ScV3Ru4 in No. 123 by OFR2 (remark: doubtful: it includes the strain energy of another functional's geometry) -> E_form -0.34 eV/atom
Mg4GeSn in R-3m by LDA -> E_form -0.26 eV/atom